Computed values

Formula & Case & Functional & Remark & Result \\
\hline
amorphous form of InGaZnO4 & Zn atom (bonded to 5 O; 2.84 Å from the defect) at interstitial H (charge -1; as H on metal; nearest metals Zn at 1.6 Å, In at 2.1 Å, Zn at 2.8 Å, In at 3.0 Å and Ga at 3.3 Å) & LAK on r2SCAN geometries & such values missed their lab check; a learned potential made the glass; usually not the lowest form at this charge & ⁶⁷Zn NQCC (C_Q) 21.4 MHz \\
amorphous In-Zn-O with In:Zn = 1:5 & Zn atom (bonded to 4 O at 1.93 to 2.01 Å) (the higher in coupling of 2 such), defect-free, quenched sample 1 & r2SCAN with semicore states & such values missed their lab check; a learned potential made the glass & ⁶⁷Zn NQCC (C_Q) 26.2 MHz \\
amorphous In-Zn-O with In:Zn = 1:1 & Zn atom (bonded to 4 O; 3.53 Å from the defect) at an O vacancy (charge +2; the missing O was bonded to 1 In and 3 Zn; nearest metals Zn at 2.0 Å, Zn at 2.2 Å, Zn at 2.5 Å, In at 2.6 Å and Zn at 3.4 Å) & LAK on r2SCAN geometries & such values missed their lab check; a learned potential made the glass & ⁶⁷Zn NQCC (C_Q) 18.1 MHz \\
amorphous Ga-Zn-O with Ga:Zn = 1:2 & Zn atom (bonded to 4 O at 1.94 to 2.00 Å), defect-free, quenched sample 1 & HSE06 on r2SCAN geometries & such values missed their lab check; a learned potential made the glass & ⁶⁷Zn NQCC (C_Q) 16.6 MHz \\
amorphous Ga-Zn-O with Ga:Zn = 1:5 & Zn atom (bonded to 4 O at 1.93 to 1.97 Å), defect-free, quenched sample 2 & r2SCAN with semicore states & such values missed their lab check; a learned potential made the glass & ⁶⁷Zn NQCC (C_Q) -6.9 MHz \\
amorphous In-Ga-Zn oxide (In:Ga:Zn = 4:2:3) & Zn atom (bonded to 5 O; 3.73 Å from the defect) at an O vacancy holding one H (charge +1; as H on metal; the missing O was bonded to 2 In and 1 Zn; nearest metals In at 2.0 Å, Zn at 2.1 Å, In at 2.1 Å, Ga at 3.5 Å and In at 3.5 Å) & HSE06 on r2SCAN geometries & such values missed their lab check; a learned potential made the glass & ⁶⁷Zn NQCC (C_Q) 21.1 MHz \\
amorphous oxide with a metal composition of In:Ga:Zn = 1:1:4 & Zn atom (bonded to 4 O and 2 H; to 4 O without the defect; 1.79 Å from the defect) at an O vacancy holding two H (charge 0; as two H on metals; the missing O was bonded to 2 Ga and 1 Zn; nearest metals Zn at 1.9 Å, Ga at 1.9 Å, Ga at 2.1 Å, Ga at 3.0 Å and Ga at 3.1 Å) & HSE06 on r2SCAN geometries & such values missed their lab check; a learned potential made the glass; includes a lasting rearrangement of the glass & ⁶⁷Zn NQCC (C_Q) 11.1 MHz \\
amorphous In-Zn-O with In:Zn = 1:3 & Zn atom (bonded to 4 O; to 3 O without the defect; 3.89 Å from the defect) at an O vacancy holding two H (charge +2; as one H on metal and a hydroxyl; the missing O was bonded to 2 In and 2 Zn; nearest metals Zn at 1.8 Å, Zn at 2.3 Å, In at 2.5 Å, In at 2.6 Å and Zn at 2.8 Å) & LAK on r2SCAN geometries & such values missed their lab check; a learned potential made the glass & ⁶⁷Zn NQCC (C_Q) 47.6 MHz \\
amorphous Ga-Zn oxide (Ga:Zn = 2:1) & Zn atom (bonded to 4 O; 3.95 Å from the defect) at interstitial H (charge -1; as H on metal; nearest metals Zn at 1.6 Å, Zn at 1.7 Å, Zn at 2.4 Å, Zn at 2.8 Å and Ga at 3.5 Å) & HSE06 on r2SCAN geometries & such values missed their lab check; a learned potential made the glass; usually not the lowest form at this charge; includes a lasting rearrangement of the glass & ⁶⁷Zn NQCC (C_Q) 27.3 MHz \\
amorphous oxide with a metal composition of In:Ga:Zn = 4:1:1 & Zn atom (bonded to 4 O at 1.87 to 2.09 Å), defect-free, quenched sample 4 & LAK on r2SCAN geometries & such values missed their lab check; a learned potential made the glass & ⁶⁷Zn NQCC (C_Q) 33.8 MHz \\
amorphous oxide with a metal composition of In:Ga:Zn = 1:1:2 & Zn atom (neighbours O at 1.89, 1.90 and 2.06 Å; H at 1.71 Å; nearest metal Zn at 3.08 Å; 1.71 Å from the defect) at an O vacancy holding one H (charge +1; as H on metal; the missing O was bonded to 2 In and 2 Zn; nearest metals Zn at 1.8 Å, In at 2.1 Å, In at 2.3 Å, Zn at 2.5 Å and In at 3.1 Å) & HSE06 on r2SCAN geometries & such values missed their lab check; a learned potential made the glass; the sign means little, as η is near 1 & ⁶⁷Zn NQCC (C_Q) 24.3 MHz; electric-field-gradient (EFG) asymmetry η 0.94 \\
amorphous oxide with a metal composition of In:Ga:Zn = 5:1:6 & Zn atom (bonded to 4 O; 3.82 Å from the defect) at interstitial H (charge -1; as H on metal; nearest metals Zn at 1.6 Å, In at 2.0 Å, Zn at 3.0 Å, Ga at 3.1 Å and Zn at 3.2 Å) & LAK on r2SCAN geometries & such values missed their lab check; a learned potential made the glass; usually not the lowest form at this charge; the sign means little, as η is near 1 & ⁶⁷Zn NQCC (C_Q) 12.4 MHz \\
amorphous oxide with a metal composition of In:Ga:Zn = 1:3:6 & Zn atom (bonded to 4 O; 3.69 Å from the defect) at interstitial H (charge -1; as a hydroxyl; nearest metals Zn at 2.4 Å, Zn at 2.5 Å, Ga at 2.8 Å, Ga at 2.9 Å and Zn at 2.9 Å) & r2SCAN & such values missed their lab check; a learned potential made the glass; it may ionize in a larger cell; metals trap two of the electrons, and in HSE06 such forms are almost never as stable as charge +1; the sign means little, as η is near 1 & ⁶⁷Zn NQCC (C_Q) 17.2 MHz; electric-field-gradient (EFG) asymmetry η 0.96 \\
amorphous In-Ga-Zn oxide (In:Ga:Zn = 5:1:3) & Zn atom (bonded to 4 O; 3.96 Å from the defect) at interstitial H (charge -1; as H on metal; nearest metals Zn at 1.7 Å, In at 1.8 Å, Zn at 2.6 Å, Zn at 3.1 Å and Ga at 3.2 Å) & LAK on r2SCAN geometries & such values missed their lab check; a learned potential made the glass; usually not the lowest form at this charge & ⁶⁷Zn NQCC (C_Q) 44.3 MHz \\
amorphous oxide with a metal composition of In:Ga:Zn = 1:2:1 & Zn atom (bonded to 4 O at 1.87 to 2.26 Å), defect-free, quenched sample 4 & r2SCAN with semicore states & such values missed their lab check; a learned potential made the glass & ⁶⁷Zn NQCC (C_Q) 41.0 MHz \\
amorphous oxide with a metal composition of In:Ga:Zn = 1:3:2 & Zn atom (bonded to 3 O and 1 H; to 4 O without the defect; 1.93 Å from the defect) at an O vacancy holding two H (charge +2; as one H on metal and a hydroxyl; the missing O was bonded to 1 In, 1 Ga and 2 Zn; nearest metals Ga at 1.7 Å, Zn at 2.1 Å, Zn at 2.3 Å, In at 2.8 Å and Ga at 3.5 Å) & LAK on r2SCAN geometries & such values missed their lab check; a learned potential made the glass & ⁶⁷Zn NQCC (C_Q) 41.0 MHz \\